Simulation summary

Formula, Symmetry, System, Functional, Result
ordered Hf1.5Zr0.5N, Amm2, +1.2% uniaxial strain along [001], PBEsol, electronic density of states near the Fermi level (within about 0.2 eV) 0.438 states/eV per atom; energy difference ΔE with respect to the unstrained lattice 2.116 meV per atom; applied uniaxial stress (σ > 0 for tension) 3.778 GPa
CuRuWTi, P4mm, -, PET-OMat-S (machine-learned potential), shear modulus (VRH average) 48.92 GPa; polycrystalline Young's modulus (Hill) 135.9 GPa; single-crystal elastic constant C11 214.8 GPa; single-crystal elastic constant C12 198.7 GPa; single-crystal elastic constant C13 183.3 GPa; single-crystal elastic constant C33 281.5 GPa
Sr2TiN2Br2, I4/mmm, -, PBEsol, mean atomic volume 19.6 Å³ per atom
D022 niobium trialuminide, I4/mmm, -, LDA, electronic density of states near the Fermi level (within about 0.2 eV) 0.129 states/eV per atom